We ran r2SCAN molecular dynamics on one impact of a neutral 25 eV Ar atom on Si(100)-(2×1), with one H on each dimer atom, after 6.8 exchanges per nm² of H for F (incident along the normal, aimed at a point 0.1 Å from the highest Si atom, on a line that passes 0.59 Å from F 1.5 Å above the top and 0.10 Å from Si at the top, slab at 0 K) (remark: one trajectory, not a mean) and found that its kinetic energy of the atoms that stay (at the run's end, after 388 fs) is 6.67 eV, its gain in potential energy (at the run's end, after 388 fs) is 9.54 eV and its energy carried off by the damping that stands for the surrounding solid (at the run's end, after 388 fs) is 8.00 eV. When the reaction Ni(Me-amd)* → Ni* + Me-amd* on Si-terminated NiSi2(111) precovered with 15.6 Ni per nm² (1.15 nm² cell, Me-amd: N,N'-dimethylacetamidinate) is calculated with RPBE//rev-vdW-DF2 (remark: the saddle has no imaginary mode on a rigid slab), the activation barrier from the adsorbed reactant is 0.62 eV and the reverse activation barrier from the separately adsorbed products is 0.41 eV. When the short-circuited TaN(111)/Pca2_1-Hf0.5Zr0.5O2(001)/TaN(111) heterostructure with each electrode terminated by its Ta plane (8 cation planes thick, ordered alloy, rock-salt TaN strained to fit the film, abrupt single-domain model, polarization counted from cubic fluorite, with 1/2 O removed for each outermost cation at its top interface, polarized away from the top interface) is calculated with RPBE on r2SCAN+rVV10 geometries (remark: not checked against measurements; an electrode reconstructed; an electrode reconstructed in the reference capacitor; includes any change in the interface's reconstruction), the energy change from the stoichiometric interface (relative to O2 at 0 K, uncorrected) is 4.31 eV per O removed. When an ordered monolayer of the carboxylic acid C13H23F3O2 (R-COOH → RCOO* + ½ H2, R = 12,12,12-trifluorododecyl) on (100) face of bare copper (3.16 molecules per nm², 1 per cell) is calculated with optB88-vdW on rev-vdW-DF2 geometries (remark: this kind of calculation missed its lab check; such changes were mostly too negative; noisy by about 0.05 eV), the change in work function on coating is -0.17 eV. We ran r²SCAN on an O atom (bonded to 2 In and 1 Ga at 1.78 to 2.12 Å) in In-Ga-O in the amorphous phase (In:Ga at. ratio 1:2) (defect-free, quenched sample 8) (remark: such values missed their lab check; a learned potential made the glass) and found that its quadrupole coupling C_Q of ¹⁷O is 5.60 MHz and its field-gradient asymmetry η is 0.50. We ran r²SCAN on chromium at the (10-11)[1-210] symmetric tilt grain boundary in hcp ruthenium (substituting on the most compressed Ru site, one solute atom per 0.66 nm²) (remark: this method missed its lab check) and found that its segregation energy from a substitutional site in bulk Ru (negative if bound) is -0.22 eV. When cobalt at the indium position (CoIn) in c-In2O3 (charge -1, spin 3/2, on the In site with 6 O at a mean 2.19 Å, about C2 symmetry) is calculated with HSE, the net spin on all the Co atoms is 2.77 electrons, the net spin on all the In atoms is 0.01 electrons and the net spin on all the O atoms is 0.22 electrons. When the removal of one surface atom as GeBr2(g) on Br-exchanged Ge(100)-(2×1):H (one H per dimer atom) with 6.3 H per nm² converted to Br (1.28 nm² cell) is calculated with RPBE//r2SCAN+rVV10 (remark: not checked against measurements; an upper bound), the removal energy (at the easiest site found, with any ligands taken from the surface) is 1.63 eV. We ran RPBE//rev-vdW-DF2 on the reaction CCH2NH2* → CCHNH2* + H* on Co/Si-terminated CoSi2(110) and found that its activation barrier from the adsorbed reactant is 0.90 eV. When AuAl2 (Fm-3m) (fluorite-type structure, in shear on (111) along [11-2], other stresses relaxed) is calculated with r²SCAN, the true shear stress (at 1.4% shear strain) is 0.49 GPa, the true shear stress (at 3.5% shear strain) is 1.32 GPa, the true shear stress (at 7% shear strain) is 2.84 GPa, the true shear stress (at 10.5% shear strain) is 4.50 GPa, the true shear stress (at 14% shear strain) is 6.26 GPa and the true shear stress (at 17.5% shear strain) is 8.14 GPa. We ran r²SCAN on vacancy-mediated migration of calcium in Nb2N (P-31m) (on Nb's site, paired with a vacancy of Nb) and found that its Bader charge of Ca (in the lowest state) is 1.21 e, its magnetic moment of Ca (in the lowest state) is 0 μB, its relaxation volume (in the lowest state) is 0.6 Å³ and its shortest Ca-N distance (in the lowest state) is 2.28 Å. We ran r²SCAN on N substituting for O near the a-SiO2/a-InGaZnO4 interface (1.3 Å into the amorphous InGaZnO4 from interface 1) (remark: one site in one model; a metastable level in HSE06; the glass itself may hold the carrier; the same calculation in HSE06 missed its lab check) and found that its transition level above valence band of amorphous InGaZnO4 (+1/0) is 0.33 eV and its transition level above valence band of amorphous InGaZnO4 (0/-1) is 1.31 eV. When the gas-phase dissociative electron attachment e⁻ + WOCl4(OH2) → WOCl4⁻ + H2O is calculated with CCSD(T)//ωB97X-D3(BJ) (remark: not checked against measurements; some of this molecule's thresholds have a large triples correction), the thermochemical threshold energy at 0 K is -3.10 eV. When an oxygen–carbon defect pair (OC–CSi) in beta-SiC (3C polytype, charge +1, spin 1/2, about C3v symmetry, nucleus: Si with 4 C at 1.87 to 1.92 Å, 2.67 Å from the atom with the most spin, mean of 3 alike) is calculated with HSE (remark: the isotropic part lacks core polarization), the isotropic ²⁹Si hyperfine coupling a is -49.5 MHz and the axial ²⁹Si hyperfine coupling b (A∥ = a + 2b) is -3.42 MHz. We ran r2SCAN+rVV10 on the etch step *ZrF4 + HCl(g) → *ZrF4-Cl + H (on 1 O), where Cl is shared with Zr (HCl splitting its H-Cl bond) on fluorinated m-ZrO2 (-111) surface with 18.0 F per nm² (at a site with one Zr that starts bonded to O at 1.97, O at 1.99, O at 2.24, F at 2.02, F at 2.07, F at 2.16 and F at 2.36 Å, 1.33 nm² cell) (remark: the saddle may be that of another motion; the surface is metastable, as it has a lower form) and found that its change in the cell's outward dipole (at the transition state, from the surface before the step) is -0.07 e Å. We ran r²SCAN on ZnS in the flat-layer P6_3/mmc-type hexagonal structure (planarity imposed), 50% of cation sites occupied by Mg (stress-free, one quasi-random Zn24Mg24S48 cell) (remark: not checked against measurements) and found that its energy relative to the wurtzite phase is 211.8 meV per formula unit. When cubic zinc-blende Al0.75Sc0.25N with 8.33% of the cations substituted by Zn and 8.33% by Zr (stress-free, one quasi-random Al28Sc12Zr4Zn4N48 cell) is calculated with r2SCAN+rVV10, the effective coordination number of Zr is 3.9, the mean bond length of Zr is 2.059 Å, the effective coordination number of N is 3.8 and the mean bond length of N is 1.960 Å. We ran TASK on r2SCAN geometries on Si3Ge (P-4m2) doped with titanium to 7.5×10²⁰ cm⁻³ (2.08% of the silicon sites) (ordered alloy, periodic array of neutral dopants, site beside 2 Si and 2 Ge, at the undoped r2SCAN lattice, no spin-orbit coupling) (remark: not checked against measurements) and found that its shift of the valence band edge on doping (aligned at the host's cores) is -0.127 eV, its spectral weight kept by the valence band edge is 90 %, its share of the valence band edge on Ti is 13 %, its shift of the conduction band edge on doping (aligned at the host's cores) is 0.063 eV, its spectral weight kept by the conduction band edge is 89 % and its share of the conduction band edge on Ti is 1.0 %. When the band of the C-C stretch of CH bonded to two C (mixed with the bend of CH bonded to two C; the highest in wavenumber of 3 such; 2 modes per cell) at the reacting site after the step N-H* + SiPh(OMe)3 → N-SiPh(OMe)2* + MeOH on β-Si3N4(0001) (NH2: 6.0 nm⁻², NH: 6.0 nm⁻²) (1.5 nm² cell) is calculated with r2SCAN+rVV10 (remark: such values missed their lab check in r2SCAN+rVV10; the product may have lower forms), the harmonic wavenumber of the band's lowest mode is 1601 cm-1 and the harmonic wavenumber of the band's highest mode is 1626 cm-1. When V_O + H near the SiO2/GaN(1-100) interface (0.7 Å into the amorphous SiO2 from interface 1) is calculated with r²SCAN (remark: one site in one model; the passivant doesn't stay bonded at the defect; its depth differs with its charge; not checked against measurements), the binding energy (positive if bound) relative to a free H atom (charge +2 before and after) is 3.20 eV. We ran r²SCAN on chlorine hopping between interstitial positions in CoSi (P213) (at the highest saddle for diffusion in three dimensions, Cl next to 2 Co and 3 Si, host Co displaced off the lattice sites) (remark: rough, from a coarse k-mesh) and found that its relaxation volume is 25.7 Å³. We ran a mean-field microkinetic model on rev-vdW-DF2 (worse than guessing on published processes) on thermal ALD of TiAl on Al-terminated γ-TiAl(110) from TiCpCl3, then Al(CH3CH(CH2)CH3)3 (doses: 10 Pa for 2 s then 100 Pa for 10 s, with 5 s purges) (remark: this model missed its lab check; the model has no sink for the precursor's carbon, so any that stays limits growth; saturation is unsure, as dense layers rebuild the surface; no growth of TiAl, with solid TiC favoured; that may be false, as this functional puts deposition too far uphill; the co-reactant alone keeps depositing its own metal) and found that its net Al growth per cycle (200 °C) is 0.00 atoms/nm² and its net Ti growth per cycle (200 °C) is 0.00 atoms/nm². We ran PBEsol on HSE06 geometries on an yttrium–niobium defect pair (YHf–NbHf) in baddeleyite-type HfO2 (charge +1, spin 1/2, about C1 symmetry, nucleus: Nb with 7 O at 1.88 to 2.24 Å, part of the defect, 3.71 Å from the atom with the most spin) (remark: transition-metal guests' couplings missed their lab check) and found that its isotropic ⁹³Nb hyperfine coupling a is -3.04 MHz and its axial ⁹³Nb hyperfine coupling b (A∥ = a + 2b) is 0.19 MHz. When the cleavage of the Si–O bond in the Sn silicate model cluster SiF3-OSn(OH)3 by aqueous HF2⁻ (3 further explicit waters, etchant at 1 mol/L, associative path) is calculated with ωB97M-V/C-PCM//B3LYP-D4 (remark: this method missed its lab check; the change with temperature is unreliable; another path, with a much lower barrier, may be taken instead; the metal has fewer neighbors than in many solids, so may react far more easily than its film; the metal may hold too few waters; forms with a further bridge, which can be much lower, were left out), the log10 of the Eyring rate per bond in s⁻¹ (80 °C, 1 mol/L of etchant) is 8.6. We ran r²SCAN on diffusion of tantalum-site chromium via tantalum vacancies in body-centered cubic Ta (path: the lowest for long-range travel) (remark: the same calculation in PBEsol missed its lab check) and found that its lowest principal value of the saddle's elastic dipole less the ground state's orientation average (positive if it expands the crystal) is 4.8 eV, its middle principal value of the saddle's elastic dipole less the ground state's orientation average (positive if it expands the crystal) is 6.3 eV and its highest principal value of the saddle's elastic dipole less the ground state's orientation average (positive if it expands the crystal) is 6.3 eV. When gaseous TeHF (name: fluorohydridotellurium) is calculated with binary-encounter-Bethe (BEB) theory on G0W0 levels//ωB97X-D3(BJ) (remark: not checked against measurements), the total electron-impact ionization cross section at 70 eV is 6.41 Å², the total electron-impact ionization cross section at 100 eV is 6.17 Å², the total electron-impact ionization cross section at 200 eV is 4.87 Å², the total electron-impact ionization cross section at 500 eV is 2.87 Å² and the total electron-impact ionization cross section at 1000 eV is 1.74 Å². When gaseous Sn(MeCp) (name: (methylcyclopentadienyl)tin) is calculated with ωB97M-V//ωB97X-D3(BJ) (remark: not checked against measurements), the adiabatic electron affinity (the anion is rearranged) is 0.76 eV. When one NO molecule in amorphous SiO2 of ordinary density, built by bond switching (at one cell's bottleneck, in a ring of 7 Si and 7 O atoms, centred 2.3 Å from the nearest atom of the undisturbed glass, closest contact N to O 2.52 Å) is calculated with r2SCAN+rVV10 (remark: the glass is a bond-switching model; the search can miss sites where the gas takes an electron or reacts), the length of the hop over the barrier is 3.9 Å, the largest net move of an atom of the glass in the hop over the barrier is 0.3 Å, the barrier of that single hop from its shallower side (at coarser settings) is 0.02 eV and the barrier of that single hop from its deeper side (at coarser settings) is 1.00 eV. When the reaction W((CH3)3CN)2(N(CH3)2)2(g) + 3 SiH2Cl2(g) → WSi2(s) + 2 CH3C(CH2)CH3(g) + 2 CH3NCH2(g) + SiCl2(g) + 4 HCl(g) + 2 NH3(g) is calculated with RPBE//rev-vdW-DF2 (remark: this method missed its lab check, putting depositions too far uphill), the electronic reaction energy is 4.65 eV, the reaction free energy with each gas at 1 bar (200 °C) is -0.55 eV, the reaction free energy with each gas at 1 bar (300 °C) is -1.57 eV and the reaction free energy with each gas at 1 bar (400 °C) is -2.58 eV. We ran binary-encounter-Bethe (BEB) theory on G0W0 levels//ωB97X-D3(BJ) on gaseous α-terpinene (name: 1-isopropyl-4-methyl-1,3-cyclohexadiene) (remark: not checked against measurements) and found that its total electron-impact ionization cross section at 50 eV is 25.9 Å², its total electron-impact ionization cross section at 70 eV is 27.2 Å², its total electron-impact ionization cross section at 100 eV is 26.3 Å², its total electron-impact ionization cross section at 200 eV is 20.6 Å², its total electron-impact ionization cross section at 500 eV is 11.9 Å² and its total electron-impact ionization cross section at 1000 eV is 7.20 Å². When H2O2 + Si(OSiH3)4 → Si(OOH)(OSiH3)3 + SiH3(OH) (in water) (undissociated molecules at 1 mol/L in pure water, no explicit solvent) is calculated with ωB97M-V/SMD//B3LYP-D4 (remark: checked against only a few measurements), the Gibbs energy of reaction at 25 °C is 32.2 kJ/mol and the electronic energy of reaction is 31.1 kJ/mol. We ran HSE on a germanium–aluminum defect pair (GeC–AlC) in diamond (C) (in its lowest form at each charge) and found that its change in formation energy at a hydrostatic volume change of -1.5% (charge +1, Fermi level at the valence band top) is 768 meV, its change in formation energy at a hydrostatic volume change of +1.5% (charge +1, Fermi level at the valence band top) is -753 meV, its change in formation energy at -2% biaxial strain in the (001) plane in the most favourable orientation (charge +1, Fermi level at the valence band top) is 1930 meV, its change in formation energy at +2% biaxial strain in the (001) plane in the most favourable orientation (charge +1, Fermi level at the valence band top) is -1534 meV, its change in formation energy at -1% strain under uniaxial stress along [110] in the most favourable orientation (charge +1, Fermi level at the valence band top) is 328 meV and its change in formation energy at +1% strain under uniaxial stress along [110] in the most favourable orientation (charge +1, Fermi level at the valence band top) is -531 meV.